{"formula": "unimolecular decomposition of RhO₂(g) to RhO(g) and O(g)", "xc": "B2GP-PLYP-D3(BJ)//ωB97X-D3(BJ)", "remark": "not checked against measurements", "ΔE_diss(0 K) [eV]": 4.77}
{"formula": "CoSi₂(211) surface", "sg": "Fm3̄m, no. 225", "xc": "optB88-vdW//rev-vdW-DF2", "remark": "not checked against measurements", "vacuum work function [eV]": 5.02, "experiment": "CoSi2 (Fm-3m): work function 4.4 eV"}
{"formula": "amorphous In-Ga-Zn oxide (In:Ga:Zn = 1:1:4)", "case": "random atom, defect-free", "xc": "r2SCAN ΔSCF", "remark": "not checked against measurements; a learned potential made the glass", "mean Ga 2p core-level binding-energy shift over 8 sites (relative to the Ga mean in the defect-free film) [eV]": 0.04, "Ga 2p core-level shift (CLS) from the mean Ga 2p BE of the defect-free film, minimum across 8 sites [eV]": -0.23, "Ga 2p core-level binding energy shift relative to the Ga average in the defect-free film (maximum over 8 sites) [eV]": 0.45, "Ga 2p ΔBE spread (1σ over 8 sites) [eV]": 0.22, "mean In 3d core-level binding-energy shift over 8 sites (relative to the In mean in the defect-free film) [eV]": -0.01, "In 3d core-level shift (CLS) from the mean In 3d BE of the defect-free film, minimum across 8 sites [eV]": -0.31}
{"formula": "silanol-terminated SiO₂ (α-cristobalite, (101) face) with 4.9 single ≡Si–OH sites per nm²", "case": "N atom (in C2H8NSi; bonded to H, C and Si; accepting an H bond from O, donating an H bond to O) of the adsorbed product of the step O-SiH2(NEt2)* → O-SiH2(NHEt)* + CH2=CH2 (earlier: SiH2(NEt2)2 binds at O-H and loses NEt2 as HNEt2), surface coverage 0.61 nm⁻²", "xc": "PBEsol ΔSCF on r2SCAN+rVV10 geometries", "remark": "not checked against measurements; the product may have lower forms", "core-level N 1s binding-energy shift (relative to N bonded to 2 C and Si in gaseous SiH2(NEt2)2) [eV]": 0.76}
{"formula": "5-layer stack of BN in Ab Bc Ca Ab Ba stacking", "case": "stacking order: bottom → top, anions: uppercase", "xc": "r2SCAN+rVV10", "out-of-plane distance between the interfacial atomic planes of layers 1 and 2 from the bottom [Å]": 3.277, "out-of-plane distance between the interfacial atomic planes of layers 2 and 3 from the bottom [Å]": 3.264, "out-of-plane distance between the interfacial atomic planes of layers 3 and 4 from the bottom [Å]": 3.265, "out-of-plane distance between the interfacial atomic planes of layers 4 and 5 from the bottom [Å]": 3.289}
{"formula": "cleavage of the N,N'-dimethylacetamidinate ligand from RuO(Me-amd) adsorbed on Ru(0001) (both fragments remaining adsorbed)", "case": "Me-amd: N,N'-dimethylacetamidinate", "xc": "optB88-vdW//rev-vdW-DF2", "remark": "this method puts whole depositions too far uphill", "ΔE of reaction with adsorbates at infinite separation [eV]": 0.08}
{"formula": "the gas-phase dissociation Sc(NH2)3⁺ → Sc(NH2)2 + NH2⁺", "xc": "ωB97M-V//ωB97X-D3(BJ)", "remark": "not checked against measurements", "fragmentation energy at 0 K [eV]": 7.11}
{"formula": "gaseous InMe(SMe)⁻", "case": "singlet, anion of: (methanethiolato)(methyl)indium", "xc": "ωB97X-D3(BJ)", "zero-point energy [eV]": 1.964}
{"formula": "monoclinic HfO₂", "sg": "P2₁/c, no. 14", "case": "Hᵢ-Zr_Hf complex, total magnetization (μB): 1 for q = 0, 0 for q = -1, metastable minimum for q = 0", "xc": "HISS", "remark": "one charge is never the lowest (negative U); the host also self-traps holes; such values missed their lab check", "vertical optical emission energy, defect to valence band, charge -1 before capture [eV]": 1.38, "vertical hole photoionization energy of the defect in charge state 0 [eV]": 5.40}
{"formula": "one Nb atom on free-standing monolayer 1H-MoSe2 with two Se vacancies, one in each face and as close as they can be", "xc": "r2SCAN+rVV10", "remark": "this method missed its lab check", "binding energy at the global-minimum site with respect to the free atom, positive if bound [eV]": 5.53, "energy at the penetration transition state, referenced to the free atom [eV]": -3.26, "formation energy at the most stable site, referenced to bulk Nb [eV]": 1.23, "transition-state energy for passing through the sheet, relative to bulk Nb [eV]": 3.51, "most favourable site energy, adatom on the perfect sheet taken as zero [eV]": -3.34, "energy difference between the penetration transition state and an adatom on the pristine sheet, positive if the transition state is higher [eV]": -1.06}
{"formula": "gaseous HfCl4(C2H4)", "case": "name: tetrachloro(ethylene)hafnium", "xc": "ωB97X-D3(BJ)", "shortest distance from the central hafnium atom to a ligand chlorine atom [Å]": 2.317, "longest Hf–Cl distance from the central atom to a ligand [Å]": 2.337, "Hf–C interatomic distance (central atom to ligand) [Å]": 3.015, "smallest C2H4-Hf-Cl angle [degrees]": 77, "largest C2H4-Hf-Cl angle [degrees]": 176, "min ∠Cl-Hf-Cl [°]": 99}
{"formula": "rutile SnO₂", "case": "V_Sn-F_O complex, charge -2, spin 1/2, about C1 symmetry, nucleus: O with 3 Sn at 2.07 to 2.08 Å, 2.63 Å from the atom with the most spin", "xc": "HSE", "PAW-sphere p spin population of the atom [electrons]": 0.056}
{"formula": "the gas-phase reaction Y(NMe2)3 → YH(NMe2)2 + MeN=CH2", "xc": "transition-state theory on CCSD(T)//PBE0-D3(BJ)", "remark": "not checked against measurements; the saddle lies below the separated products", "lg(k∞/s⁻¹) at T = 200 °C": -1.8, "lg(k∞/s⁻¹) at T = 300 °C": 1.8, "lg(k∞/s⁻¹) at T = 400 °C": 4.4}
{"formula": "an isolated pair of neutral B and Ta atoms", "case": "lowest electronic state found, head-on collision, by centre-of-mass energy", "xc": "scalar-relativistic ωB97M-V", "remark": "not checked against measurements", "closest-approach distance at 1000 eV [Å]": 0.4136, "closest-approach distance at 3000 eV [Å]": 0.2698}
{"formula": "a-InGaZnO₄ (cooling rate 3 K/ps)", "case": "Zn atom (bonded to 4 O at 1.91 to 1.98 Å), quenched, defect-free, sample ID 8", "xc": "r²SCAN", "remark": "such values missed their lab check; a learned potential made the glass", "⁶⁷Zn quadrupolar coupling constant C_Q [MHz]": 16.4, "η (EFG)": 0.48}
{"formula": "MoF₆ on (2×1) Si₀.₅Ge₀.₅(100) with the dimer dangling bonds saturated by chlorine, one Cl per dimer atom", "case": "non-dissociative adsorption, θ = 0.82 nm⁻²", "xc": "r2SCAN+rVV10", "remark": "the gap nearly closes, so it's sensitive to the cell and method; one random arrangement of the alloy", "energy cost of deforming the surface to its adsorbed geometry [eV]": 0.05, "E_def(adsorbate) [eV]": 0.00, "E_int between the deformed adsorbate and surface [eV]": -0.34, "dispersion component of the adsorption energy from the nonlocal correlation functional [eV]": -0.25}